{"compound": "Mo₂Ni", "space_group": "Fm-3m", "method": "WC", "density of states within about 0.2 eV of the Fermi energy [states/eV per atom]": 1.280}
{"compound": "SrHg", "space_group": "Pm-3m", "method": "PBE+D3(BJ)", "density of states within about 0.2 eV of the Fermi energy [states/eV per atom]": 0.624, "average Fermi velocity [10⁵ m/s]": 6.352}
{"compound": "TiTaRu₂", "space_group": "P4/mmm", "method": "r²SCAN", "remark": "doubtful: the average over energy may be far from the value at the Fermi level itself, and can even change the other way", "density of states within about 0.2 eV of the Fermi energy [states/eV per atom]": 0.734}
{"compound": "VSe₂", "system": "2D form", "method": "GGA-PBEsol", "density of states within about 0.2 eV of the Fermi energy [states/eV per atom]": 0.645, "spin polarisation near the Fermi level [%]": -14.77, "max. atomic spin moment ms [μB]": 0.374}
{"compound": "SrHg₂Si₂", "space_group": "I4/mmm", "method": "GGA-PBE", "density of states within about 0.2 eV of the Fermi energy [states/eV per atom]": 0.206}
{"compound": "WMoGeSi₃", "space_group": "Cm", "method": "GGA-PBEsol", "density of states within about 0.2 eV of the Fermi energy [states/eV per atom]": 0.110}
{"compound": "Co4HfZrSi4", "space_group": "Cmmm", "method": "GGA-PBE", "density of states within about 0.2 eV of the Fermi energy [states/eV per atom]": 0.538}
{"compound": "ScTaAlAs", "space_group": "Pmmn", "method": "GGA-PBEsol", "density of states within about 0.2 eV of the Fermi energy [states/eV per atom]": 0.391}
{"compound": "TiRuNiSi2", "space_group": "I-4m2", "method": "LDA", "density of states within about 0.2 eV of the Fermi energy [states/eV per atom]": 0.610}
{"compound": "Nb₆PtPd", "space_group": "P4/mmm", "method": "r2SCAN+rVV10", "density of states within about 0.2 eV of the Fermi energy [states/eV per atom]": 0.975}
{"compound": "Ti", "space_group": "Im-3m", "method": "r²SCAN", "density of states within about 0.2 eV of the Fermi energy [states/eV per atom]": 2.203, "average Fermi velocity [10⁵ m/s]": 2.969, "energy with respect to the hexagonal close-packed structure [meV atom⁻¹]": 136.8}
{"compound": "CaOsO3", "space_group": "I4/mcm", "system": "+2.25% uniaxial strain along [110]", "method": "GGA-PBE", "density of states within about 0.2 eV of the Fermi energy [states/eV per atom]": 0.519, "energy relative to the unstrained structure [meV atom⁻¹]": 3.020, "uniaxial stress (+ tensile, − compressive) [GPa]": 3.877}
{"compound": "W₃Ta₅", "space_group": "P2/m", "system": "keeping the W₃Mo₅ lattice", "method": "GGA-PBE", "density of states within about 0.2 eV of the Fermi energy [states/eV per atom]": 0.740}
{"compound": "GaAlNAs", "space_group": "Pmm2", "system": "+2.25% (001) biaxial strain, out-of-plane dimension fixed", "method": "GGA-PBE", "density of states within about 0.2 eV of the Fermi energy [states/eV per atom]": 0.148, "energy relative to the unstrained structure [meV atom⁻¹]": 10.59, "average in-plane normal stress (+ tensile, − compressive) [GPa]": 4.471}
{"compound": "ordered PdGe₀.₅Si₀.₅", "space_group": "Pmc2₁", "system": "under biaxial strain of -3% in the (001) plane", "method": "GGA-PBEsol", "density of states within about 0.2 eV of the Fermi energy [states/eV per atom]": 0.235, "energy relative to the unstrained structure [meV atom⁻¹]": 17.80, "average in-plane normal stress (+ tensile, − compressive) [GPa]": -6.173}
{"compound": "CrTaS₄", "system": "2D form", "method": "GGA-PBE", "remark": "not the ground state", "density of states within about 0.2 eV of the Fermi energy [states/eV per atom]": 0.464, "spin polarisation near the Fermi level [%]": 40.22, "max. atomic spin moment ms [μB]": 2.312}